{"formula": "Si3CGe2", "sg": "Imm2", "xc": "PBEsol", "cell length a [Å]": 3.599, "cell parameter along the b axis [Å]": 10.94, "lattice constant c [Å]": 5.166, "density [g/cm^3]": 3.944, "mean distance to the closest neighbouring atom [Å]": 2.078, "minimum interatomic distance [Å]": 1.904}
{"formula": "Hg2SeTe", "sg": "P3m1", "xc": "PBEsol", "cell length a [Å]": 4.477, "lattice constant c [Å]": 7.333}